Computed values

A (001)-oriented surface of orthorhombic WCoP in Pnma (6.7 Å film) was studied in DFT (PBE) (remark: doubtful: it includes the strain energy of another functional's geometry), where its surface energy equals 2.47 J/m2.

Within DFT (PBEsol), a (100)-oriented surface of monoclinic In5Ag2 in C2/m (5.0 Å film) is found to have a surface energy of 0.61 J/m2.

Within DFT (PBEsol), cubic RuMn2Ge in F-43m (remark: doubtful: the average over energy may be far from the value at the Fermi level itself, and can even change the other way) is found to have a spin polarisation near the Fermi level of 75.07 %.

A (100)-oriented surface of orthorhombic GaLiSSe in Pmn2_1 (3.9 Å film) was studied in DFT (PBE), where its theoretical smallest direct gap equals 2.633 eV.

cubic HgCdV12Ge2 in Fm-3 was studied in DFT (PBEsol), where its theoretical band gap equals 0.00 eV.

Within PBE+D3(BJ), a 2D sheet of monoclinic BiSb5Te9 in Cm (1 layer) is found to have a hole mass (harmonic mean over directions) of 0.473 m_e.

Within r2SCAN+SOC, a Lu dopant on a Th site (LuTh) in cubic Pt2Th in Fd-3m (1 in 8) is found to have a density of states within about 0.4 eV of the Fermi level of 0.593 states/eV per atom.

A 2D sheet of orthorhombic tungsten(IV) telluride (WTe2) in Pmn2_1 (2 layers) was studied in PBE+D3(BJ) (remark: doubtful: the average over energy may be far from the value at the Fermi level itself, and can even change the other way), where its density of states within about 0.2 eV of the Fermi level equals 0.190 states/eV per atom.

The (110) surface of galena (PbS) in Fm-3m (18.8 Å film) was studied in hybrid DFT (HSE06), where its ionization energy equals 4.48 eV. Experiment gives PbS (Fm-3m) an ionisation energy of 5 eV (photoemission threshold).

FeCo8Se6S2 in I4/mmm was studied in DFT (PBEsol), where its formation energy equals -0.39 eV/atom.

Within HSE06@PBE, orthorhombic Zn2SSe in Pmc2_1 is found to have a theoretical band gap of 2.83 eV.

W substituting for Mo in beta-MoSi2 in P6222 (1 in 9) was studied in DFT (PBEsol) (remark: doubtful: it includes the strain energy of another functional's geometry), where its substitution energy equals 0.57 eV.

A Ni dopant on a Co site (NiCo) (next to 2 Co, 2 Pt and 6 Si) in monoclinic PdPtCo2Si4 in Pm (1 in 8) was studied in DFT (PBEsol), where its lattice constant a equals 5.259 Å, its lattice constant b equals 3.395 Å, its lattice constant c equals 5.848 Å, its mean distance from the doped site to its 10 nearest neighbours equals 2.515 Å and its change in volume per atom equals 0.186 %.

Within PBE+D3(BJ), the (100) surface of Si3C2Ge in I-4m2 (9.8 Å film) (remark: doubtful: it includes the strain energy of another functional's geometry) is found to have a surface energy of 1.36 J/m2.

monoclinic Si6GeC5 in Cm was studied in DFT (PBEsol), where its energy of mixing from SiGe and SiC in the Imm2 structure equals 82.69 meV/atom.

Within PET-OMAD-S (machine-learned potential), a neutral C vacancy in Sn3SiC4 in P-43m (32-atom cell, from the pure elements) is found to have a formation energy of 0.36 eV.